Calculations on an antiparallel-stacked HfS2 bilayer (interlayer sliding, AbC AcB → AbC BaC) (anion sites in capitals, lowest plane first, at a biaxial strain of -4%) with rev-vdW-DF2 (remark: the same calculation in r2SCAN+rVV10 missed its lab check; sensitive to the choice of valence shells) yield a width of a shear domain wall in the Frenkel–Kontorova model of 4.91 nm.
Calculations on an α-In2Se3 homobilayer (both tetrahedrally coordinated sides at the interface) switching from AcBbA BcCaB to AcBbA CaAbC by interlayer sliding (site order: bottom to top, uppercase = anion) with r²SCAN+rVV10 (remark: this method missed its lab check; a layer's own planes slip at some shifts, so it may keep its form only by symmetry) yield a width of a shear domain wall in the Frenkel–Kontorova model of 3.68 nm.
Calculations on a parallel bilayer of WSe2 sliding from AbA BcB to AbA CaC stacking (under a vertical pressure of 0.5 GPa, sites lettered from the bottom, anions in capitals) with r²SCAN+rVV10 (remark: this method missed its lab check) yield a width of a shear domain wall in the Frenkel–Kontorova model of 4.03 nm.
Calculations on an antiparallel-stacked PtS2 bilayer (interlayer sliding, AbC AcB → AbC BaC) (P = 8 GPa along the layer normal, ABC notation starting at the bottom, uppercase for anion sites) with LDA (remark: the same calculation in r2SCAN+rVV10 missed its lab check) yield a width of a shear domain wall in the Frenkel–Kontorova model of 1.63 nm.
With r²SCAN+rVV10, we obtain for an antiparallel bilayer of HfSe2 sliding from AbC AcB to AbC BaC stacking (at +4% biaxial strain, sites lettered from the bottom, anions in capitals) (remark: this method missed its lab check) a width of a shear domain wall in the Frenkel–Kontorova model of 4.51 nm.
With LDA, we obtain for a bilayer of MoSSe (S-Mo-Se from the bottom) on MoSSe (Se-Mo-S from the bottom) sliding from AbA BcB to AbA CaC stacking (site order: bottom to top, uppercase = anion) (remark: the same calculation in r2SCAN+rVV10 missed its lab check) a width of a shear domain wall in the Frenkel–Kontorova model of 3.39 nm.
With LDA, we obtain for an antiparallel-stacked ZrSe2 bilayer (interlayer sliding, AbC AcB → AbC BaC) (P = 4 GPa along the layer normal, ABC notation starting at the bottom, uppercase for anion sites) (remark: the same calculation in r2SCAN+rVV10 missed its lab check) a width of a shear domain wall in the Frenkel–Kontorova model of 2.66 nm.
Calculations on a 0°-aligned BN bilayer undergoing interlayer slip from Ab-Bc to Ab-Ca stacking (site order: bottom to top, uppercase = anion) with optB86b-vdW (remark: the same calculation in r2SCAN+rVV10 missed its lab check; sensitive to the choice of valence shells) yield a width of a shear domain wall in the Frenkel–Kontorova model of 6.76 nm.
With optB86b-vdW, we obtain for an antiparallel bilayer of PtSe2 sliding from AbC AcB to AbC BaC stacking (sites lettered from the bottom, anions in capitals) (remark: the same calculation in r2SCAN+rVV10 missed its lab check; sensitive to the choice of valence shells) a width of a shear domain wall in the Frenkel–Kontorova model of 2.71 nm.
With rev-vdW-DF2, we obtain for an antiparallel-stacked SnSe2 bilayer (interlayer sliding, AbC AcB → AbC BaC) (anion sites in capitals, lowest plane first, at a biaxial strain of -4%) (remark: the same calculation in r2SCAN+rVV10 missed its lab check; sensitive to the choice of valence shells) a width of a shear domain wall in the Frenkel–Kontorova model of 3.63 nm.
With LDA, we obtain for an antiparallel-stacked SnS2 bilayer (interlayer sliding, AbC AcB → AbC BaC) (P = 8 GPa along the layer normal, ABC notation starting at the bottom, uppercase for anion sites) (remark: the same calculation in r2SCAN+rVV10 missed its lab check) a width of a shear domain wall in the Frenkel–Kontorova model of 1.54 nm.
With rev-vdW-DF2, we obtain for a parallel bilayer of WSi2N4 sliding from AbBcBbA BcCaCcB to AbBcBbA CaAbAaC stacking (site order: bottom to top, uppercase = anion) (remark: the same calculation in r2SCAN+rVV10 missed its lab check; sensitive to the choice of valence shells) a width of a shear domain wall in the Frenkel–Kontorova model of 7.48 nm.